{"formula": "gas-phase reaction CH2F2 → CHF2 + H", "xc": "PBE0-D3(BJ)", "C-H internuclear distance to the outgoing ligand in the undissociated reactant [Å]": 1.092, "total Wiberg-Mayer bond order to the dissociating ligand": 0.92, "relaxed force constant of the bond that breaks [N/m]": 525, "sum of Bader atomic charges over the leaving ligand in the reactant [e]": 0.05, "electronic dissociation energy to unrelaxed fragments [kJ mol⁻¹]": 446}